Within PBE0-D3(BJ), gaseous CoI2 (remark: spin-orbit coupling is treated only roughly) is found to have a Co-I distance (centre to ligand) of 2.408 Å, an intrinsic atomic orbital charge on the central Co of 0.98 e and a Bader charge on the central Co of 0.85 e.